one Zn atom filling a single Ti vacancy 5.1 Å beneath the Si/Ti-terminated (0001) facet of Ti5Si3
functional: rev-vdW-DF2
Δz of Zn from the topmost clean-surface atoms (positive outward): -5.13 angstrom
Zn displacement from the ideal lattice site: 0.16 angstrom
shortest Zn–Si distance: 2.59 angstrom
shortest Zn–Ti distance: 3.03 angstrom
Bader charge of the zinc atom: -0.12 e
largest atomic displacement in the host lattice: 0.17 angstrom

Zn_Ta defect at a depth of 0.6 Å in N-terminated ε-TaN(10-11)
functional: rev-vdW-DF2
Δz of Zn from the topmost clean-surface atoms (positive outward): -0.57 angstrom
Zn displacement from the ideal lattice site: 0.29 angstrom
shortest Zn–N distance: 1.98 angstrom
shortest Zn–Ta distance: 2.83 angstrom
Bader charge of the zinc atom: 0.75 e
largest atomic displacement in the host lattice: 0.15 angstrom